| crystal | case | theory | remark | result |
|---|---|---|---|---|
| gaseous MoH((CH3)3CN)2Cl | - | ωB97X-D3(BJ) | - | dipole moment 4.06 D |
| gaseous MnCp(CO)(OH2) | name: aqua(carbonyl)(cyclopentadienyl)manganese | ωB97M-V without VV10//ωB97X-D3(BJ) | a ground state's spin is unsure | dipole moment 4.32 D |
| gaseous NbCl(CO)4 | - | ωB97X-D3(BJ) | - | dipole moment 0.73 D |
| gaseous W(HCOO)(OH)Cl4 | - | ωB97X-D3(BJ) | - | dipole moment 3.33 D |
| gaseous AsH2(hmds) | name: (bis(trimethylsilyl)amino)arsine | ωB97M-V without VV10//ωB97X-D3(BJ) | - | dipole moment 0.23 D |
| gaseous CrO2(OEt)2 | name: diethoxodioxochromium | ωB97M-V without VV10//ωB97X-D3(BJ) | - | dipole moment 3.32 D |
| gaseous In(OH)2F | - | ωB97X-D3(BJ) | - | dipole moment 0.23 D |
| gaseous CH2CHNCCH2 | - | PBE0-D3(BJ) | - | dipole moment 1.12 D; HOMO energy -6.89 eV; computed HOMO-LUMO gap 5.84 eV; zero-point energy 203.4 kJ/mol; standard entropy at 298 K 305 J/(mol K) |
| gaseous Mo(HCOO)F4 | - | ωB97X-D3(BJ) | - | dipole moment 2.57 D |
| gaseous Y2(OtBu)2(C5H5)4 | from the crystal with space group P21/c, 2 formula units per primitive cell, hypothetical packing copied from the Er analogue | rev-vdW-DF2 | - | dipole moment 0.00 D; lowest harmonic wavenumber 40 cm-1; mean Y-O bond length 2.282 Å; mean Y-C bond length 2.690 Å; mean bridged Y-Y distance 3.528 Å |
| gaseous RhCl3(CO) | - | ωB97X-D3(BJ) | - | dipole moment 1.92 D |
| gaseous MnCp(C2H4)(CO)2 | name: dicarbonyl(cyclopentadienyl)(ethylene)manganese | ωB97M-V without VV10//ωB97X-D3(BJ) | - | dipole moment 2.37 D |